Calculated properties

* Al2NiCo (#65): PET-OMat-S (machine-learned potential) (remark: without LO-TO splitting) highest optical phonon frequency at Γ 371 cm^-1
* ordered BaZr0.5Ti0.5O3 (#99), (110) plane strained biaxially by -3%: rigid-ion Morse (force field) (remark: doubtful; without LO-TO splitting) highest optical phonon frequency at Γ 1044 cm^-1